- CaYAgAl in F4̄3m, neutral yttrium vacancy, 32-atom cell, μ_i = μ_i(pure element): DFT-HSE06 (remark: doubtful: it includes the strain energy of another functional's geometry) formation energy 2.62 eV
- HfSnS₂Te₂ in Imma, neutral tin-on-hafnium antisite, 24-atom cell, μ_i = μ_i(pure element): PET-OMAD-S (machine-learned potential) formation energy 2.68 eV
- ordered PtS₀.₅Se₁.₅ in P3m1, neutral sulfur interstitial, 24-atom cell, μ_i = μ_i(pure element): MACE-MPA-0 (machine-learned potential) (remark: doubtful: it includes the strain energy of another functional's geometry) formation energy 2.10 eV
- In₄GaAl₂N₇ in Cm, neutral indium vacancy (site 4 of 4), 28-atom cell, μ_i = μ_i(pure element): DFT (LDA) (remark: doubtful: it includes the strain energy of another functional's geometry) formation energy 6.53 eV
- Co7Ni5 in Pmm2, neutral Co vacancy (site 2 of 5), 36-atom cell, Co-rich: BEEF-vdW (remark: doubtful: it includes the strain energy of another functional's geometry) formation energy 1.64 eV
- Mg₄CdZn₃O₈ in P3m1, neutral oxygen vacancy (site 2 of 8), 48-atom cell, μ_i = μ_i(pure element): DFT-r2SCAN formation energy 5.07 eV
- Ba₂Sc₂O₅ in Ima2, neutral interstitial copper, 36-atom cell, μ_i = μ_i(pure element): r2SCAN+D3(BJ) formation energy 3.00 eV
- ZrInSb2 in Amm2, neutral In-on-Zr antisite, 24-atom cell, from the pure elements: DFT-PBEsol formation energy 2.39 eV
- Y₄Ag₂InGa in R3̄m, neutral yttrium vacancy (14-fold site), 32-atom cell, μ_i = μ_i(pure element): optPBE-vdW (remark: doubtful: it includes the strain energy of another functional's geometry) formation energy 1.76 eV
- TaPt2SSe5 in Cm, neutral Ta vacancy, 36-atom cell, from the pure elements: BEEF-vdW (remark: doubtful: it includes the strain energy of another functional's geometry) formation energy 1.88 eV
- In₅GaP₄Sb₂ in P3m1, neutral indium vacancy (site 5 of 5), 36-atom cell, μ_i = μ_i(pure element): mBEEF (remark: doubtful: it includes the strain energy of another functional's geometry) formation energy 1.73 eV
- La₄GeAsS₂ in P2/m, neutral lanthanum vacancy (next to 1 As, 2 Ge and 3 S), 32-atom cell, μ_i = μ_i(pure element): DFT-PBEsol formation energy 4.70 eV
- Ba₂IrAgN in P4/mmm, neutral nitrogen vacancy, 30-atom cell, μ_i = μ_i(pure element): PET-OMAD-S (machine-learned potential) formation energy 3.46 eV
- Ag₂CuAl₂ in Imm2, neutral silver-on-aluminum antisite (next to 2 Ag, 6 Al and 4 Cu), 35-atom cell, μ_i = μ_i(pure element): PET-OMAD-S (machine-learned potential) formation energy 0.37 eV
- In₂Ga₂SSe₃ in P3m1, neutral sulfur interstitial, 48-atom cell, μ_i = μ_i(pure element): r2SCAN+D3(BJ) formation energy 1.29 eV
- Hf₃FePt₁₂ in P4/mmm, neutral iron-on-hafnium antisite (site 1 of 2), 32-atom cell, μ_i = μ_i(pure element): SevenNet-l3i5 (machine-learned potential) formation energy 3.58 eV